{"compound": "AgTiGe", "space_group": "P-62m, #189", "method": "PBE", "a-axis lattice constant [Å]": 6.738, "c lattice constant [Å]": 3.902, "density [g/cc]": 7.414, "nearest-neighbor distance averaged over all atoms [Å]": 2.630, "minimum atomic pair distance r_min [Å]": 2.546}